- gaseous Zn(OH)(dmap), name: (1-dimethylamino-2-propoxo)(hydroxo)zinc: G0W0@ωB97X-D3(BJ)//ωB97X-D3(BJ) (remark: not checked against measurements) binding energy of occupied level 20 counted down from the HOMO, degenerate levels counted once 17.1 eV, binding energy of occupied level 21 counted down from the HOMO, degenerate levels counted once 19.0 eV, binding energy of occupied level 22 counted down from the HOMO, degenerate levels counted once 20.6 eV, binding energy of occupied level 23 counted down from the HOMO, degenerate levels counted once 22.8 eV, binding energy of occupied level 24 counted down from the HOMO, degenerate levels counted once 23.7 eV, binding energy of occupied level 25 counted down from the HOMO, degenerate levels counted once 24.2 eV
- gaseous SbCl2(OtBu), name: (tert-butoxo)dichloroantimony: G0W0@ωB97X-D3(BJ)//ωB97X-D3(BJ) (remark: not checked against measurements) binding energy of occupied level 20 counted down from the HOMO, degenerate levels counted once 30.6 eV